* K3Al2Bi3 in #63: r²SCAN+rVV10 shifted to the HSE06 gap refractive index along the a axis at 589 nm 3.59, RI at 589 nm (along b) 3.54, c-axis refractive index at 589 nm 4.95
* ordered Cs1.5K0.5TlH3 in #164: r²SCAN with spin–orbit coupling r2SCAN Eg w/ SOC 1.81 eV
* Mg3Cu4Al7 in #12: r²SCAN (remark: metallic, and in good metals electrons carry most of the heat) Pugh's ductility index (B/G) 2.05, longitudinal sound velocity vL 6.20 km/s, transverse elastic wave velocity vt 3.37 km/s, mean sound speed 3.76 km/s, Debye characteristic temperature 444 K, theoretical minimum κL 1.1 W/m-K
* MgAl2Ge2 in #164: r²SCAN magnitude of e²qQ/h at the Al site 1.99 MHz, max. NQR freq. (Al) 0.598 MHz, Vzz(Ge) 3.06 ×10²¹ V/m², germanium electric field gradient (EFG) asymmetry parameter 0.00, magnitude of e²qQ/h at the Ge site 14.5 MHz, max. NQR freq. (Ge) 2.41 MHz